Simulation summary

CsInI₂ (cesium indium iodide) (P2₁/c) by r2SCAN+rVV10 -> density 4.54 g/cm³, energy above competing phases 39 meV/atom, cohesive energy 2.69 eV/atom
HfTi₇Sn₁₆O₃₂ (hafnium titanium tin oxide) (I222) by r2SCAN -> density 5.55 g/cm³, energy above competing phases 31 meV/atom, cohesive energy 5.48 eV/atom
Sc₄GeTe₄ (C2/m) by r2SCAN -> density 5.21 g/cm³, energy above competing phases 4 meV/atom, cohesive energy 4.56 eV/atom, states at Fermi level 0.07 per eV per atom
fluorite-type PtAl₂ (Fm-3m) by r2SCAN -> density 8.04 g/cm³, energy above competing phases -30 meV/atom, cohesive energy 5.25 eV/atom, states at Fermi level 0.38 per eV per atom; vs experimental value: density 7.963 g/cm³ (X-ray)
Sc₂Rh intermetallic (I4/mmm) by r2SCAN -> density 5.51 g/cm³, cohesive energy 5.17 eV/atom, states at Fermi level 0.726 per eV per atom
pyrophanite (MnTiO₃) by r2SCAN+U+rVV10 -> density 4.63 g/cm³, energy above competing phases -41 meV/atom; vs experimental value: density 4.54 g/cm³ (298 K)
Sc4Zr3O12 (R-3) by r2SCAN -> density 4.68 g/cm³, energy above competing phases 89 meV/atom, cohesive energy 7.25 eV/atom
B2 ScRu by r2SCAN -> density 7.45 g/cm³, energy above competing phases -34 meV/atom, cohesive energy 5.72 eV/atom, states at Fermi level 0.76 per eV per atom; vs experimental value: density 7.4 g/cm³ (B2)
Dy2MgSnO6 (P21/c) by r2SCAN -> density 7.88 g/cm³, energy above competing phases 20 meV/atom
Cu2CdGeTe3Se (Cm) by r2SCAN+rVV10 -> density 5.99 g/cm³, energy above competing phases 24 meV/atom, cohesive energy 3.21 eV/atom
alpha-MgH₂ (P4₂/mnm) by r2SCAN -> density 1.45 g/cm³, cohesive energy 2.39 eV/atom; vs experimental value: density 1.45 g/cm³, cohesive energy 2.27 eV per atom
YBi₃Ru₄O₁₄ (yttrium bismuth ruthenium oxide) (R-3m) by r2SCAN -> density 8.20 g/cm³, energy above competing phases 8 meV/atom, cohesive energy 4.98 eV/atom, states at Fermi level 0.26 per eV per atom
Cu₂CdSiO₄ (Pc) by r2SCAN -> density 5.84 g/cm³, energy above competing phases 147 meV/atom, cohesive energy 4.64 eV/atom
CaLa2Sb2 (I4/mmm) by r2SCAN -> density 5.54 g/cm³, energy above competing phases 31 meV/atom, cohesive energy 4.24 eV/atom, states at Fermi level 0.52 per eV per atom
Mo2Cr3C2 (C2/m) by r2SCAN -> density 8.41 g/cm³, energy above competing phases 139 meV/atom, cohesive energy 5.23 eV/atom, states at Fermi level 0.60 per eV per atom
Sc₃Ni₂In₄ intermetallic (P-6) by BEEF-vdW -> density 6.60 g/cm³, energy above competing phases -7 meV/atom, states at Fermi level 0.32 per eV per atom
YPtBi intermetallic (F-43m) by r2SCAN -> density 10.86 g/cm³, energy above competing phases -172 meV/atom, cohesive energy 5.19 eV/atom, states at Fermi level 0.01 per eV per atom
Hf2Ni21B6 (Fm-3m) by PBEsol -> density 9.62 g/cm³, states at Fermi level 0.71 per eV per atom
Gd₃AlO₆ (gadolinium aluminum oxide) (Cmc2₁) by r2SCAN -> density 7.24 g/cm³, energy above competing phases 12 meV/atom, cohesive energy 6.91 eV/atom
AuSiP (R3m) by r2SCAN -> density 6.98 g/cm³, energy above competing phases -115 meV/atom, cohesive energy 4.06 eV/atom
Y₂Mo₄O₁₅ (yttrium molybdenum oxide) (P2₁/c) by r2SCAN+U -> density 3.98 g/cm³, energy above competing phases -8 meV/atom
Zr₁₂Cu₁₂O₄S (R3m), no spin by r2SCAN -> density 7.54 g/cm³, cohesive energy 5.41 eV/atom, states at Fermi level 0.703 per eV per atom
YCu5Sn (Pnma) by PBEsol -> density 8.36 g/cm³, energy above competing phases 4 meV/atom, states at Fermi level 0.24 per eV per atom
murdochite-type Mg₆MnO₈ by r2SCAN -> density 3.73 g/cm³, energy above competing phases -13 meV/atom, cohesive energy 5.24 eV/atom
Bi2Se2S (Pnma) by r2SCAN+rVV10 -> density 7.47 g/cm³, energy above competing phases 9 meV/atom, cohesive energy 3.15 eV/atom
Li₂Pd₁₃ intermetallic (P-1) by r2SCAN -> density 10.56 g/cm³, energy above competing phases 44 meV/atom, cohesive energy 3.89 eV/atom, states at Fermi level 1.05 per eV per atom
GaHf₃N₂ (gallium hafnium nitride) (P6₃/mmc) by r2SCAN+rVV10 -> density 12.54 g/cm³, energy above competing phases 54 meV/atom, cohesive energy 6.94 eV/atom, states at Fermi level 0.36 per eV per atom
RbDyCdSe₃ (rubidium dysprosium cadmium selenide) (Cmcm) by r2SCAN+rVV10 -> density 5.64 g/cm³, energy above competing phases 21 meV/atom
BaMg₂Hg₉ intermetallic (I4₁/amd) by r2SCAN -> density 11.20 g/cm³, energy above competing phases 26 meV/atom, cohesive energy 1.05 eV/atom, states at Fermi level 0.31 per eV per atom
La23CoAl72 (P-6m2), no spin by r2SCAN -> density 4.08 g/cm³, cohesive energy 4.10 eV/atom, states at Fermi level 0.405 per eV per atom
Ni₆SiB₂ (Immm) by r2SCAN -> density 7.93 g/cm³, energy above competing phases 25 meV/atom, cohesive energy 5.35 eV/atom, states at Fermi level 0.54 per eV per atom
La₃SbO (Pm-3m) by r2SCAN+rVV10 -> density 7.31 g/cm³, energy above competing phases 105 meV/atom, cohesive energy 5.45 eV/atom, states at Fermi level 0.98 per eV per atom